Within RPBE, in-plane migration of the substitutional Cl plus Al-site vacancy pair along the Σ3 (112)[1-10] symmetric tilt boundary of IrAl with the CsCl structure (remark: not checked against measurements) is found to have an E_seg relative to the same defect in bulk IrAl (negative = bound) of -0.25 eV.